Calculated properties

| compound | system | method | remark | atoms-in-molecules (AIM) charge of the reacting O atom at the transition state [e] | atoms-in-molecules (AIM) charge of the reacting Si atom at the transition state [e] | atoms-in-molecules (AIM) charge of the reacting Hf atom at the transition state [e] | atoms-in-molecules (AIM) charge of the reacting I atom at the transition state [e] |
|---|---|---|---|---|---|---|---|
| amorphous SiO2 with 4.1 OH per nm² | reaction O-[C3H9Si]* + HfI4 → O-HfI3* + [C3H9Si]I at a full inhibitor layer of (dimethylamino)trimethylsilane (bound by SiMe3(NMe2) + H* → SiC3H9* + C2H7N; 2.8 per nm²), less one molecule per cell,, 1.45 nm² cell | r2SCAN+rVV10 | an unconfirmed saddle; one patch of a glass that a learned potential made; the slab has a lower form | -1.53 | 2.80 | 2.18 | -0.55 |